DFT results

HfO2 (space group Pca2_1, orthorhombic), W_{Hf} center, charge 0, spin 1, about C1 symmetry, nucleus: Hf with 7 O at 2.03 to 2.25 Å, 3.48 Å from the atom with the most spin; HSE06 (remark: hardly checked against measurements for such a metal; the electron may be partly the host's own; the isotropic part lacks core polarization); principal ¹⁷⁷Hf hyperfine value (smallest in size) 6.36 MHz; principal ¹⁷⁷Hf hyperfine value (middle in size) 6.76 MHz; principal ¹⁷⁷Hf hyperfine value (largest in size) 7.52 MHz